Calculated properties

At the optB88-vdW level, Sr4As2HBr (space group R-3m) shows a C13 of 18.23 GPa, a C33 of 25.55 GPa, a C44 of 20.82 GPa, a VRH Poisson's ratio of 0.251, a longitudinal sound velocity v_l (polycrystalline) of 3.458 km s⁻¹ and an isotropic aggregate V_S of 1.993 km s⁻¹.

At the DFT (LDA) level, ZnH2CdO2Cl2 (space group P3m1) shows a C13 of 34.30 GPa, a C33 of 66.75 GPa, a C44 of 10.49 GPa, a VRH Poisson's ratio of 0.370, a longitudinal sound velocity v_l (polycrystalline) of 4.172 km s⁻¹ and an isotropic aggregate V_S of 1.894 km s⁻¹.

According to WC, CaSrSeTe (space group R3m) has a C13 of 31.57 GPa, a C33 of 71.94 GPa, a C44 of 36.95 GPa, a VRH Poisson's ratio of 0.244, a longitudinal sound velocity v_l (polycrystalline) of 4.240 km s⁻¹ and an isotropic aggregate V_S of 2.468 km s⁻¹.

According to DFT-PBEsol, LaNiCu2 (space group R-3m) has a C13 of 55.86 GPa, a C33 of 134.3 GPa, a C44 of 12.39 GPa, an isotropically averaged Drude plasma energy of 4.085 eV, an intraband plasma frequency ω_p (E ∥ ab) of 4.491 eV and a c-axis Drude plasma frequency of 3.117 eV.

According to DFT-PBEsol, Mn2AlSi2 (space group P-3m1) (remark: not the ground state) has a C13 of 35.58 GPa, a C33 of 436.1 GPa, a C44 of 18.56 GPa, a highest spin moment of any atom of 1.740 μ_B, a VRH Poisson's ratio of 0.325 and a longitudinal sound velocity v_l (polycrystalline) of 6.138 km s⁻¹.

According to DFT-PBEsol, RuAg (space group P4/mmm) has a C13 of 152.9 GPa, a C33 of 246.2 GPa, a C44 of 81.77 GPa, a VRH Poisson's ratio of 0.363, a longitudinal sound velocity v_l (polycrystalline) of 4.990 km s⁻¹ and an isotropic aggregate V_S of 2.312 km s⁻¹.

According to DFT-PBEsol, Sr4GeSe5 (space group I4) has a C13 of 13.22 GPa, a C33 of 99.35 GPa, a C44 of 17.02 GPa, a VRH Poisson's ratio of 0.250, a longitudinal sound velocity v_l (polycrystalline) of 4.087 km s⁻¹ and an isotropic aggregate V_S of 2.360 km s⁻¹.

According to DFT-HSE06, MoNi2 (space group P6/mmm) has a C13 of 133.6 GPa, a C33 of 534.3 GPa, a C44 of 63.75 GPa, a VRH Poisson's ratio of 0.333, a longitudinal sound velocity v_l (polycrystalline) of 6.280 km s⁻¹ and an isotropic aggregate V_S of 3.140 km s⁻¹.

According to optB88-vdW, Ba2SrSc (space group P4mm) has a C13 of 10.18 GPa, a C33 of 17.82 GPa, a C44 of 12.55 GPa, a VRH Poisson's ratio of 0.230, a longitudinal sound velocity v_l (polycrystalline) of 2.654 km s⁻¹ and an isotropic aggregate V_S of 1.572 km s⁻¹.

According to DFT-PBEsol, Ag2CoSn (space group P63/mmc) has a C13 of 69.21 GPa, a C33 of 191.4 GPa, a C44 of 29.75 GPa, a VRH Poisson's ratio of 0.356, a longitudinal sound velocity v_l (polycrystalline) of 4.205 km s⁻¹ and an isotropic aggregate V_S of 1.986 km s⁻¹.

According to DFT-PBEsol, TiRu2Sb (space group P4/mmm) has a C13 of 173.0 GPa, a C33 of 316.9 GPa, a C44 of 90.59 GPa, an isotropically averaged Drude plasma energy of 3.779 eV, an intraband plasma frequency ω_p (E ∥ ab) of 3.040 eV and a c-axis Drude plasma frequency of 4.934 eV.

According to DFT-PBEsol, HfTiAgCu (space group P4mm) has a C13 of 112.2 GPa, a C33 of 189.7 GPa, a C44 of 85.82 GPa, an isotropically averaged Drude plasma energy of 4.334 eV, an intraband plasma frequency ω_p (E ∥ ab) of 4.547 eV and a c-axis Drude plasma frequency of 3.871 eV.

At the DFT-PBEsol level, MgY2Cu (space group P4mm) shows a C13 of 41.04 GPa, a C33 of 71.05 GPa, a C44 of 28.71 GPa, an isotropically averaged Drude plasma energy of 4.148 eV, an intraband plasma frequency ω_p (E ∥ ab) of 4.172 eV and a c-axis Drude plasma frequency of 4.101 eV.

According to DFT-r2SCAN, Ge5SSe2Te2 (space group R3m) (remark: doubtful: it relaxed to a cell whose proportions differ from the given one's by over 8%) has a C13 of 20.91 GPa, a C33 of 25.88 GPa, a C44 of 27.73 GPa, a VRH Poisson's ratio of 0.227, a longitudinal sound velocity v_l (polycrystalline) of 3.365 km s⁻¹ and an isotropic aggregate V_S of 2.000 km s⁻¹.

According to DFT-HSE06, NbNi2Cu (space group P4/mmm) has a C13 of 167.7 GPa, a C33 of 241.4 GPa, a C44 of 89.77 GPa, a VRH Poisson's ratio of 0.385, a longitudinal sound velocity v_l (polycrystalline) of 5.264 km s⁻¹ and an isotropic aggregate V_S of 2.277 km s⁻¹.

According to DFT-PBEsol, Ta2NbRh (space group P4/mmm) has a C13 of 174.4 GPa, a C33 of 320.4 GPa, a C44 of 72.60 GPa, a VRH Poisson's ratio of 0.340, a longitudinal sound velocity v_l (polycrystalline) of 4.896 km s⁻¹ and an isotropic aggregate V_S of 2.410 km s⁻¹.

According to DFT-PBEsol, CsNaMg2Sb2 (space group P-3m1) has a C13 of 9.96 GPa, a C33 of 35.35 GPa, a C44 of 13.93 GPa, a VRH Poisson's ratio of 0.232, a longitudinal sound velocity v_l (polycrystalline) of 3.401 km s⁻¹ and an isotropic aggregate V_S of 2.009 km s⁻¹.

At the DFT-PBEsol level, Mg2Be3STe4 (space group R3m) shows a C13 of 29.24 GPa, a C33 of 116.9 GPa, a C44 of 14.17 GPa, a VRH Poisson's ratio of 0.333, a longitudinal sound velocity v_l (polycrystalline) of 4.205 km s⁻¹ and an isotropic aggregate V_S of 2.104 km s⁻¹.

According to DFT (LDA), AgAlTe2 (space group P-4m2) has a C13 of 48.36 GPa, a C33 of 74.17 GPa, a C44 of 23.12 GPa, a VRH Poisson's ratio of 0.359, a longitudinal sound velocity v_l (polycrystalline) of 3.768 km s⁻¹ and an isotropic aggregate V_S of 1.769 km s⁻¹.

According to DFT-PBEsol, BaHfAs2 (space group R-3m) has a C13 of 52.34 GPa, a C33 of 133.1 GPa, a C44 of 58.00 GPa, a VRH Poisson's ratio of 0.260, a longitudinal sound velocity v_l (polycrystalline) of 4.042 km s⁻¹ and an isotropic aggregate V_S of 2.303 km s⁻¹.

According to DFT-PBEsol, MgPdO3 (space group P6322) has a C13 of 63.65 GPa, a C33 of 362.1 GPa, a C44 of 32.47 GPa, a VRH Poisson's ratio of 0.317, a longitudinal sound velocity v_l (polycrystalline) of 5.928 km s⁻¹ and an isotropic aggregate V_S of 3.068 km s⁻¹.

According to DFT-PBEsol, Cs2SnCl5I (space group I4mm) has a C13 of 7.89 GPa, a C33 of 14.47 GPa, a C44 of 7.27 GPa, a VRH Poisson's ratio of 0.266, a longitudinal sound velocity v_l (polycrystalline) of 2.205 km s⁻¹ and an isotropic aggregate V_S of 1.246 km s⁻¹.

According to DFT-PBEsol, Sc2PSe (space group P4/mmm) has a C13 of 28.43 GPa, a C33 of 246.1 GPa, a C44 of 46.58 GPa, a VRH Poisson's ratio of 0.235, a longitudinal sound velocity v_l (polycrystalline) of 6.487 km s⁻¹ and an isotropic aggregate V_S of 3.817 km s⁻¹.

At the DFT-PBEsol level, Rb2AgCuTe2 (space group P-6m2) shows a C13 of 11.21 GPa, a C33 of 32.22 GPa, a C44 of 12.62 GPa, a VRH Poisson's ratio of 0.259, a longitudinal sound velocity v_l (polycrystalline) of 3.159 km s⁻¹ and an isotropic aggregate V_S of 1.802 km s⁻¹.